Calculated properties

Crystal  System  Functional  Mean bond length ⟨r⟩ of the stretching bonds [Å]  Interatomic force constant along the bond axis, from the Cartesian Hessian [eV/Å²]
α-cristobalite SiO2(101) with 4.9 single silanols per nm²  band of the antisymmetric C-H stretch of CH3 bonded to N (the lower in wavenumber of 2 such; 7 modes per cell) at the reacting site before the step O-Mo(NMe2)3* → O-MoH(NMe2)2* + MeN=CH2 (earlier: Mo(NMe2)4 binds at O-H and loses NMe2 as HNMe2), 1.6 nm² cell  r2SCAN+rVV10  1.099  28.3